| Compound | Symmetry | Theory | Computed direct band gap [eV] | Density [g/cc] | E_hull (compound itself excluded from the hull) [meV/atom] |
|---|---|---|---|---|---|
| LaTiTaO6 | P-31c | HSE06 | 5.34 | 6.35 | -9 |